DFT results

At the DFT-HSE06 level, a Si dangling bond (backed by two Si and one O) with added SH near the interface of SiO2 on Si0.75Ge0.25(001) strained to Si (0.8 Å into the Si0.75Ge0.25 from interface 2) (remark: one site in one model; the site was built around H, so may be tight; a lower structure may be missing; not checked against measurements) shows a passivation reaction energy (negative if exothermic) exchanging atoms with orthorhombic S8 and H2 molecules (Fermi level at mid-gap of Si0.75Ge0.25) of -0.05 eV and a passivation ΔE (exothermic negative) for reaction with H2S giving off 1/2 H2, Fermi level at gap center of Si0.75Ge0.25 of 0.38 eV.